DFT results

CHGNet 0.3.0 (machine-learned potential) run on ordered GaP0.375As0.625 (P2), ε_[100] = -1.5%, uniaxial finished: strain energy = 0.500 meV/atom, applied uniaxial stress (σ > 0 for tension) = -0.448 GPa
PET-OMat-S (machine-learned potential) run on Cu4CoIrMoW (Amm2), -0.5% isotropic strain within the (001) plane finished: strain energy = 0.517 meV/atom, avg. in-plane stress (+ = tension) = -1.303 GPa
rigid-ion Morse (force field) run on ordered Mg0.4Zn0.6O (Imm2), +3% isotropic strain within the (010) plane finished: strain energy = 14.26 meV/atom, avg. in-plane stress (+ = tension) = 6.487 GPa
PBE run on PbFI, freestanding sheet, biaxial in-plane strain ε = -1.5% finished: strain energy = 2.846 meV/atom, average in-plane stress σ2D (+ tensile, − compressive) = -0.915 N/m
r2SCAN run on CdHgSeTe (Pmm2), +3.6% shear strain between [001] and [010] finished: strain energy = 2.514 meV/atom, shear stress = 0.701 GPa
Tersoff (force field) run on ordered Si0.625Ge0.375 (P-43m), ε_[110] = -1.5%, uniaxial finished: strain energy = 2.120 meV/atom, applied uniaxial stress (σ > 0 for tension) = -2.156 GPa
PET-OMAD-S (machine-learned potential) run on Ag2CuSn (Pmm2), -0.8% biaxial strain in the (001) plane finished: strain energy = 0.897 meV/atom, avg. in-plane stress (+ = tension) = -0.874 GPa
MEAM (force field) run on Co3Cu (P-3m1), +1.5% biaxial strain in the (11-20) plane finished: strain energy = 4.899 meV/atom, avg. in-plane stress (+ = tension) = 4.580 GPa
SCAN run on PbGeO3 (Pm-3m), +2% uniaxial strain along [001], other dimensions held finished: strain energy = 4.002 meV/atom, applied uniaxial stress (σ > 0 for tension) = 5.896 GPa
MACE-MPA-0 (machine-learned potential) run on Ni4Pd4CoFe3 (Pmm2), +0.8% isotropic strain within the (001) plane finished: strain energy = 1.226 meV/atom, avg. in-plane stress (+ = tension) = 1.867 GPa
PBEsol run on Pd2CoFe9 (P4/mmm), ε_biax = +1.5% in the (001) plane, all other strains zero (remark: doubtful) finished: strain energy = 6.291 meV/atom
PBEsol run on RuNi2Cu2 (C2/m), +3% biaxial strain in the (100) plane, other dimensions held (remark: doubtful) finished: strain energy = 26.27 meV/atom